Computed values

Calculations on Si-for-Ti substitution in the TiN(001)/a-HfO2/TiN(001) stack (electrode surface layer at interface 1, local coordination 5×N + 1×O, areal concentration 8.6×10¹³ cm⁻²) with DFT-PBEsol (remark: one site in one model; not checked against measurements) yield an energy of formation with respect to silicon and hexagonal close-packed titanium, evaluated at the electrode Fermi level of 3.50 eV.

With DFT-HSE06, we obtain for interstitial O in a stack of amorphous HfO2 and amorphous SiO2 between TiN(001) electrodes with 1.7 more O per nm² (9.4 Å from the electrode's outer plane at interface 1 (with the amorphous HfO2) and 2.8 Å from the boundary between the oxides, in the amorphous HfO2, 8.6×10¹³ per cm²) (remark: one site in one model; includes another atom's leaving its site; includes a wider rearrangement of the stack; only one void was searched; not checked against measurements) an E^f at EF of the metal electrode, vs. O2 molecules of -6.04 eV.

With DFT-PBEsol, we obtain for W on Mo's site in a stack of monoclinic HfO2(010) between Mo(110) electrodes with 5.6 more O per nm² (electrode surface layer at interface 1, local coordination 9×Mo + 2×O, areal concentration 9.4×10¹³ cm⁻²) (remark: one site in one model; not checked against measurements) a formation energy at the electrode's Fermi level (against bcc W and bcc Mo) of 0.25 eV.

With DFT-r2SCAN, we obtain for Ti_Hf in the Ru(0001)/a-HfO2/Ru(0001) stack (2.8 Å from the terminating plane of the electrode at interface 1, local bonding 5 O + 3 Ru, density per area 10.5×10¹³ cm⁻²) (remark: one site in one model; includes a wider rearrangement of the stack; not checked against measurements) a formation energy at the electrode Fermi level, referenced to hcp Ti and hcp Hf of 1.07 eV.